formula	space group	case	functional	remark	anisotropic component (A∥ − A$_{iso}$)/2 of the ⁹¹Zr hyperfine tensor [MHz]
HZO	No. 7	point defect $\mathrm{Ag_{Hf}}$, polar orthorhombic phase, Hf and Zr in alternate (001) planes, charge -2, spin 1/2, about C1 symmetry, nucleus: Zr with 7 O at 2.05 to 2.24 Å, 3.44 Å from the atom with the most spin	DD-PBE0 on HSE06 geometries	hardly checked against measurements for such a metal; the isotropic part lacks core polarization	-0.28
monoclinic ZrO2	P21/c	Ca on Zr's site next to N on O's site, charge +2, spin 1/2, on the O site with 3 Zr at a mean 2.09 Å, about C1 symmetry, nucleus: Zr with 7 O at 2.03 to 2.27 Å and 1 N at 2.58 Å, 2.58 Å from the atom with the most spin	hybrid DFT (HSE06)	the isotropic part lacks core polarization	-1.27